Simulation summary

1. Ca₂TaVO₆ (P-1): r2SCAN+U Pugh ratio (K/G) 1.77, compressional wave velocity 7.30 km/s, speed of sound (transverse waves) 4.14 km/s, average acoustic velocity 4.61 km/s, Debye temp. 604 K, κL,min 1.7 W/m·K
2. Mg₂GeBi (R3m): r2SCAN+rVV10 σ_abs/V for a small spherical nanoparticle in water at λ = 400–700 nm 8.0 μm²/μm³, σ_abs/V for a small spherical nanoparticle in water at λ = 700–1350 nm 9.8 μm²/μm³
3. ZrPd₃Au₃ (P6₃/m): r²SCAN Zr-4d N(EF) per eV per Zr atom 0.66, Pd-4d N(EF) per eV per Pd atom 0.29, Au-5d N(EF) per eV per Au atom 0.074
4. Ca₄GaAl₃ (Pmm2): r²SCAN Ca-3d N(EF) per eV per Ca atom 0.35, Ga-4s N(EF) per eV per Ga atom 0.022, Ga-4p N(EF) per eV per Ga atom 0.47, Al-3p N(EF) per eV per Al atom 0.45
5. Ba₄Pt₂Zn (Cm): r²SCAN Ba-5d N(EF) per eV per Ba atom 0.75, Pt-5d N(EF) per eV per Pt atom 0.084, Zn-3d N(EF) per eV per Zn atom 0.004
6. L-Mg₂NF: r²SCAN bulk modulus B 113 GPa
7. C10H15CuN3O4 (P-1): r2SCAN+rVV10 closest N–H contact distance 1.02 Å, closest H–C contact distance 1.08 Å, closest C–O contact distance 1.26 Å, closest N–C contact distance 1.33 Å, closest Cu–O contact distance 1.96 Å
8. Sc2RhAg (Fm-3m): r²SCAN intensity reflection coefficient at 450 nm 34 %, intensity reflection coefficient at 550 nm 41 %, intensity reflection coefficient at 633 nm 47 %, intensity reflection coefficient at 650 nm 48 %
9. Li3EuMnN3 (R-3): r²SCAN theoretical bandgap energy 0.31 eV
10. Cs₂SiOS₂ (P-1): r2SCAN+rVV10 shifted to the HSE06 gap photon energy at which the direct absorption coefficient reaches 1 μm⁻¹ 4.81 eV, theoretical optical absorption onset relative to Eg 0.33 eV, photon energy at which the direct absorption coefficient reaches 10 μm⁻¹ 5.13 eV, coefficient of direct absorption for 589 nm light 0.00 per μm, photovoltaic efficiency limit of a 0.5 μm film from direct optical transitions 0.0 %
11. U3Al2Si3 (I4cm): r²SCAN DOS at the Fermi level 0.62 per eV per atom
12. Na2USiO6 (I41/acd): r²SCAN principal EFG component Vzz at the U site 77.9 ×10²¹ V/m², asymmetry parameter of the electric field gradient at U 0.25, principal EFG component Vzz at the Si site 0.84 ×10²¹ V/m², asymmetry parameter of the electric field gradient at Si 0.62
13. YVSbO₆ (Cc): HSE06 magnitude of the largest V magnetic moment within atomic spheres 0.80 μB
14. Zr3RhIr2 (Immm): r²SCAN DOS at the Fermi level 0.46 per eV per atom
15. Mo₂O₄(SO₄) (P2₁): r2SCAN+U formation enthalpy -1.78 eV atom⁻¹
16. Ba2CrUS6 (C2/m): r²SCAN electron effective mass perpendicular to the bc plane 0.81 m_0, electron effective mass me* along the c direction 28 m_0, electron mass parallel to the b-axis 30 m_0
17. Rb₂W₂O₃(O₂)₄·3H₂O (P-1): r²SCAN 24 component of the elastic stiffness tensor in Voigt notation 3.6 GPa, 25 component of the elastic stiffness tensor in Voigt notation 1.3 GPa, 26 component of the elastic stiffness tensor in Voigt notation 2.1 GPa, 34 component of the elastic stiffness tensor in Voigt notation -0.5 GPa, 35 component of the elastic stiffness tensor in Voigt notation -3.2 GPa, 36 component of the elastic stiffness tensor in Voigt notation -0.3 GPa
18. K₄Np₃MoO₁₂ (Im-3m): r²SCAN DOS effective mass md* of the conduction band 1.4 m_0, effective DOS Nc (T = 300 K) 4.1e+19 cm^-3, energy offset of the next same-spin conduction band 0.08 eV, energy offset to the CBM of the other spin channel 0.07 eV, mh* 10 m_0, mh* (DOS) 7.3 m_0
19. La₄IrAsSe₂ (P2/m): r2SCAN+rVV10 CIE L* 65, CIELAB a* (+ red, − green) -2, CIE 1976 b* coordinate -4, CIELAB chroma C* 5
20. Rb₃AuSi₄ (Pmmn): r²SCAN hole effective mass along c 0.19 m_0, hole effective mass along the a axis 3.1 m_0, hole eff. mass (b direction) 45 m_0
21. BaPdMoO₆ (P312): r²SCAN E(VB) − E(VB−1) 0.41 eV
22. Cu₃Cr₄(PO₄)₆ (P-1): r2SCAN+U 24 component of the elastic stiffness tensor in Voigt notation 12.1 GPa, 25 component of the elastic stiffness tensor in Voigt notation -0.6 GPa, 26 component of the elastic stiffness tensor in Voigt notation -13.7 GPa, 34 component of the elastic stiffness tensor in Voigt notation -7.7 GPa, 35 component of the elastic stiffness tensor in Voigt notation -14.2 GPa, 36 component of the elastic stiffness tensor in Voigt notation 9.8 GPa
23. Tl2PbMnCl8 (P2/m): r2SCAN+U+rVV10 absolute local spin moment on Tl including SOC 0.18 μB, absolute local spin moment on Mn including SOC 4.38 μB
24. Mg3Au4Al2 (C2/m): r²SCAN formation enthalpy -0.52 eV atom⁻¹